DFT results

isotropic Eliashberg theory in PBEsol gives cubic Ca-Tl-Pb compound Ca2TlPb (Fm-3m, #225) an isotropic Eliashberg Tc of 0.5 K.

isotropic Eliashberg theory in PBEsol predicts that LaRhIn5 (P4/mmm) has an isotropic Eliashberg Tc of 0.0 K.

isotropic Eliashberg theory in r²SCAN gives cubic Ca4Rh3H12 (calcium rhodium hydride) (Im-3m, #229) an isotropic Eliashberg Tc of 0.0 K.

isotropic Eliashberg theory in PBEsol gives orthorhombic Ba-Ag-Au compound Ba2AgAu (Amm2, #38) an isotropic Eliashberg Tc of 0.0 K.

isotropic Eliashberg theory in PBEsol gives orthorhombic AcTc4Ge2 (actinium technetium germanide) (Cmmm, #65) an isotropic Eliashberg Tc of 1.0 K.

isotropic Eliashberg theory in PBEsol predicts that tetragonal Nb2GeH2 (I4/mmm, #139) has an isotropic Eliashberg Tc of 4.6 K.

isotropic Eliashberg theory in PBEsol predicts that cubic YThH6 (yttrium thorium hydride) (Pm-3, #200) has an isotropic Eliashberg Tc of 0.0 K.

isotropic Eliashberg theory in PBEsol predicts that rhombohedral Hf4Ti2C (hafnium titanium carbide) (R-3m, #166) has an isotropic Eliashberg Tc of 0.0 K.